Simulation summary

We ran GGA-PBE on Ca2Er2Mg3 [I4/mmm, tetragonal] and found that its volume is 30.1 Å³/atom.